ScAl5N6 [No. 12], -2% axial strain in the [010] direction
functional: PBEsol
remark: without LO-TO splitting
maximum zone-center phonon frequency (no LO-TO splitting): 768 cm⁻¹

HfRu2MoO8 [P2/m]
functional: LAK
calculated bandgap: 0.00 eV